DFT results

| formula | space group | theory | result |
|---|---|---|---|
| PaNd<sub>2</sub>Cs<sub>2</sub>S<sub>6</sub> | C2/m | r²SCAN+rVV10 | volume 33.0 Å³ per atom |
| Pt<sub>3</sub>RuSc<sub>4</sub> | P4/mmm | DFT-r2SCAN | permittivity at 633 nm (ε1) -6.9; permittivity at 633 nm (ε2) 9.2 |
| IrMgBiO<sub>6</sub> | P-31c | DFT-HSE06 | calculated band gap 0.88 eV |
| Bi<sub>3</sub>Pt<sub>2</sub> | R-3c | r²SCAN+rVV10 | states at the Fermi level 0.42 per eV per atom |
| RuSrRbO<sub>3</sub> | C2/m | DFT-r2SCAN | energy above hull 11 meV/atom; cohesive energy 4.78 eV/atom; density 5.19 g/cm³ |
| MnBaSe<sub>2</sub> | P2<sub>1</sub>/c | r²SCAN+rVV10 | electrons per atom (filled shells, Ba 5p) 6.0; band centre from the valence band top (filled shells, Ba 5p) -12.32 eV; electrons per atom (filled shells, Mn 3d) 5.4; band centre from the valence band top (filled shells, Mn 3d) -2.42 eV; electrons per atom (filled shells, Se 4p) 5.3; band centre from the valence band top (filled shells, Se 4p) -1.74 eV |
| NiMoSrP<sub>2</sub> | I-4m2 | DFT-r2SCAN | electrons per atom (filled shells, Mo 4d) 5.6; band centre from the Fermi level (filled shells, Mo 4d) -2.84 eV; electrons per atom (filled shells, Ni 3d) 8.9; band centre from the Fermi level (filled shells, Ni 3d) -2.19 eV; electrons per atom (filled shells, P 3p) 3.9; band centre from the Fermi level (filled shells, P 3p) -4.10 eV |
| Sn<sub>3</sub>AlNi<sub>4</sub>Ca<sub>2</sub> | P-4m2 | DFT-r2SCAN | unscreened plasma energy of free electrons 4.67 eV; least unscreened plasma energy over polarisations 3.95 eV; lowest plasmon 14.11 eV; plasmonic quality −ε1/ε2 at 633 nm 0.36; sunlight absorbed by an opaque piece 36 %; daylight through a 10 nm film 37 % |
| GeF<sub>3</sub> | R-3 | DFT-r2SCAN | energy of formation -2.42 eV per atom |
| CuV<sub>2</sub>P<sub>4</sub>O<sub>14</sub> | P2<sub>1</sub>/c | r²SCAN+U shifted to the HSE06 gap | calculated onset above band gap 0.03 eV; onset of direct absorption at 10 per μm 2.60 eV; direct absorption at 589 nm 0.00 per μm; efficiency of an ideal solar cell 0.5 μm thick by direct absorption 9.0 % |
| NpAuSrTe<sub>3</sub> | Cmcm | r²SCAN+rVV10 | mean Bader charge (Sr) 1.50 e; mean Bader charge (Au) -0.45 e; mean Bader charge (Np) 1.65 e; mean Bader charge (Te) -0.90 e |
| ZnNaO | C2/m | r²SCAN shifted to the HSE06 gap | refractive index at long wavelengths 2.00; electronic permittivity 3.99; refractive index at 589 nm 2.00; birefringence at long wavelengths 0.188; birefringence at 589 nm 0.453; onset of direct absorption at 1 per μm 1.59 eV |
| Ba<sub>2</sub>CoB<sub>2</sub>O<sub>6</sub> | C2/m | DFT-HSE06 | sizes of the largest moments within atomic spheres (Co) 2.57 μB |
| V<sub>6</sub>SiSb | Pm-3 | DFT-r2SCAN | colour CIELAB (L*) 82; colour CIELAB (a*) 2; colour CIELAB (b*) 1; colour CIELAB (C*) 2 |
| Ir<sub>2</sub>RhY<sub>3</sub> | Cmmm | DFT-r2SCAN | elastic constant (C44) 50.5 GPa; elastic constant (C55) 50.8 GPa; elastic constant (C66) 23.5 GPa |
| La4RhZn3 | P4/mmm | DFT-r2SCAN | resistivity times mean free path along worst axis 22.6 ×10⁻¹⁶ Ω m² |